DFT results

Calculations on NaCu<sub>4</sub>S<sub>3</sub> (Cmcm) with PBE yield a formation enthalpy of -0.34 eV/atom.

Calculations on PbBi<sub>2</sub>S<sub>4</sub> (R-3m) with PBEsol yield a formation enthalpy of -0.42 eV/atom.

Calculations on LiPtAl<sub>2</sub> (Fm-3m) with PBEsol yield a formation enthalpy of -0.83 eV/atom.

Calculations on Na<sub>3</sub>TaO<sub>4</sub> (P2/c) with r2SCAN yield a formation enthalpy of -2.52 eV/atom.

Calculations on KTlC4 (Cmmm) with r2SCAN+rVV10 yield a formation enthalpy of -0.04 eV/atom.

With r2SCAN, we obtain for hexagonal Ni<sub>3</sub>N a formation enthalpy of 0.03 eV/atom.

With r2SCAN, we obtain for HfOS (R-3m) a formation enthalpy of -2.77 eV/atom.

With r2SCAN, we obtain for Ba<sub>6</sub>WO<sub>6</sub>(O<sub>2</sub>)<sub>3</sub> (R-3) a formation enthalpy of -2.40 eV/atom.

Calculations on K<sub>2</sub>TiNiH<sub>6</sub> (P4/mmm) with r2SCAN+rVV10 yield a formation enthalpy of -0.14 eV/atom.

Calculations on Sr<sub>2</sub>ScSbO<sub>6</sub> (Fm-3m) with r2SCAN+rVV10 yield a formation enthalpy of -3.02 eV/atom.

Calculations on NbS2 (R3m) with r2SCAN yield a formation enthalpy of -1.19 eV/atom. In the lab, NbS2 (phase not stated) shows a formation enthalpy of -356 kJ/mol (298.15 K).

Calculations on PrGaO3 (Pnma) with r2SCAN yield a formation enthalpy of -2.91 eV/atom.

With r2SCAN, we obtain for Ag<sub>2</sub>HgAl<sub>2</sub>Se<sub>5</sub> (C2) a formation enthalpy of -0.63 eV/atom.

With r2SCAN+rVV10, we obtain for SbAsO<sub>3</sub> (Pca2<sub>1</sub>) a formation enthalpy of -1.35 eV/atom.

Calculations on Th2PON (Amm2) with HSE06 yield a formation enthalpy of -2.40 eV/atom.

Calculations on TiRhSn (F-43m) with r2SCAN+rVV10 yield a formation enthalpy of -0.63 eV/atom.

Calculations on Cs<sub>2</sub>HgO (R3m) with r2SCAN+rVV10 yield a formation enthalpy of -0.85 eV/atom.

With r2SCAN, we obtain for BaMo2N4 (Pmn21) a formation enthalpy of -0.68 eV/atom.

With r2SCAN+rVV10, we obtain for Ge2Sb2Te5 (R-3m) a formation enthalpy of -0.08 eV/atom. Measurements on Ge2Sb2Te5 (layered tetradymite-like, P-3m1) find a formation enthalpy of -96.16 kJ/mol (298 K, silver-saturated, extrapolated from 455-505 K, EMF of galvanic cells).

Calculations on Ca<sub>6</sub>NiGe (Amm2) with r2SCAN yield a formation enthalpy of -0.20 eV/atom.

With PBEsol, we obtain for NiTe<sub>2</sub> (Pa-3) a formation enthalpy of -0.23 eV/atom. In experiments on NiTe2 (P-3m1), the formation enthalpy is -21 kcal/mol (298 K).

Calculations on LiPd<sub>2</sub>H<sub>2</sub> (I4/mmm) with PBEsol yield a formation enthalpy of -0.34 eV/atom.

Calculations on Hg<sub>2</sub>SbF<sub>7</sub> (C2/m) with r2SCAN+D4 yield a formation enthalpy of -2.06 eV/atom.

Calculations on LiW<sub>2</sub>N<sub>4</sub>H<sub>3</sub> (R3m) with vdW-DF3-opt2 yield a formation enthalpy of -0.64 eV/atom.

With PBEsol, we obtain for ThOs2Al (R-3m) a formation enthalpy of -0.29 eV/atom.

With r2SCAN, we obtain for TiNbO<sub>3</sub>N (Imm2) a formation enthalpy of -2.59 eV/atom.

Calculations on gruzdevite (Cu<sub>6</sub>Hg<sub>3</sub>Sb<sub>4</sub>S<sub>12</sub>) with r2SCAN yield a formation enthalpy of -0.29 eV/atom.

Calculations on MgRhH (I4/mmm) with r2SCAN+rVV10 yield a formation enthalpy of -0.46 eV/atom.

With r2SCAN, we obtain for Bi2(IO3)3(IO4) (P212121) a formation enthalpy of -0.61 eV/atom.

Calculations on OsRhAs<sub>2</sub> (P2<sub>1</sub>/m) with r2SCAN yield a formation enthalpy of -0.22 eV/atom.

With r2SCAN+rVV10, we obtain for LiSnSb<sub>2</sub> (P4/mmm) a formation enthalpy of -0.18 eV/atom.

Calculations on As<sub>4</sub>Te<sub>3</sub>S<sub>3</sub> (Pc) with r2SCAN+rVV10 yield a formation enthalpy of -0.08 eV/atom.